First-principles data

According to optPBE-vdW, InMgRbBr6 [P312, no. 149] has an average volume per atom of 36 Å³/atom.
At the MACE-MPA-0 (machine-learned potential) level, Ru6ZnGaSn4 [P6/mmm] shows an isotropic shear modulus μ (Hill approximation) of 27.93 GPa, a Young's modulus E in the Hill approximation of 78.29 GPa, a second-order elastic constant C11 of 161.7 GPa, a second-order elastic constant C12 of 142.5 GPa, a second-order elastic constant C13 of 86.46 GPa and a second-order elastic constant C33 of 241.2 GPa.